At the r2SCAN meta-GGA level, the WNbB (1 0 0) surface (Cmcm, #63) (4.9 Å thick film) shows a work function of 4.07 eV.
According to r2SCAN+D3(BJ), neutral V_S in a sheet of Hf3S2SeTe3 (36-atom host supercell, chemical potentials taken from the elemental phases) has a formation energy of 4.58 eV.
At the HSE06 hybrid DFT level, a neutral Co vacancy (8-fold site) in Ti2Co4Al3 (P-3m1) (36-atom cell, from the pure elements) (remark: doubtful: it includes the strain energy of another functional's geometry) shows a formation energy of 2.05 eV.
At the r2SCAN+SOC level, the ordered Zr0.8Ti0.2N (1 1 0) surface (I4/m, #87) (15.1 Å thick film) shows a work function of 2.24 eV.
According to DFT-LDA, Nb3W (R-3m) has a density of states within about 0.2 eV of the Fermi level of 1.144 states/eV per atom and a mean Fermi velocity of 5.503 10⁵ m/s.
At the r2SCAN meta-GGA level, neutral V_Fe in In2FeS4 (I-42m, #121) (35 atoms per supercell) shows a mean outward shift of the defect site's first shell of neighbours of -0.004 Å and a largest shift of a host atom of 0.125 Å.
At the MACE-MPA-0 (machine-learned potential) level, Cu2Pd3W (P4/mmm, #123) shows a lowest optical phonon at the zone centre (negative if imaginary) of 73.53 cm⁻¹.
At the DFT (PBEsol) level, Ag3ScAs2O8 (C2/m, #12) shows a theoretical widest gap near the Fermi level of 0.779 eV and a theoretical gap between filled and empty levels of 0.779 eV.